the reaction Al(C2H5)2(hfac)* → Al(C2H5)2* + hfac* on Al-terminated θ-CuAl2(001), hfac: hexafluoroacetylacetonate
functional: rev-vdW-DF2
remark: the barrier may be too low, as DFT didn't follow the whole path; DFT didn't follow the whole path
Al-O separation at the saddle point for the dissociating bond: 2.73 Å
rigid-slab imaginary frequency at the first-order saddle point, given as a positive number: 39 cm-1
net charge on the adsorbate at the saddle point (Bader partitioning): -2.03 e
E<sub>ZPE</sub>(TS) − E<sub>ZPE</sub>(IS): -0.05 eV